DFT results

We ran r2SCAN+rVV10 on Cl₈K₃Pb₂ (P1̄) and found that its shear modulus is 5.4 GPa, its Young's modulus is 13.3 GPa, its Poisson ratio is 0.24, its density is 2.86 g/cm³, its hydrostatic bulk modulus is 7.5 GPa and its universal anisotropy index is 1.4.
When Eu₃Ga₂P₄ (C2/c) is calculated with r2SCAN meta-GGA, the shear modulus is 33.5 GPa, the Young's modulus is 84.0 GPa, the Poisson ratio is 0.25, the density is 5.64 g/cm³, the hydrostatic bulk modulus is 55.8 GPa and the universal anisotropy index is 0.46.
When cubic O₇P₂Ti (Pa3̄) is calculated with r2SCAN meta-GGA, the shear modulus is 58.0 GPa, the Young's modulus is 152 GPa, the Poisson ratio is 0.31, the density is 2.73 g/cm³, the hydrostatic bulk modulus is 135 GPa and the universal anisotropy index is 0.54. In experiments on O7P2Ti (cubic, Pa-3), the density is 3.106 g/cm³ (x-ray data).
We ran r2SCAN meta-GGA on LaAuOS (Cmme) and found that its shear modulus is 33.7 GPa, its Young's modulus is 88.9 GPa, its Poisson ratio is 0.32, its density is 8.16 g/cm³, its hydrostatic bulk modulus is 82.0 GPa and its universal anisotropy index is 0.89.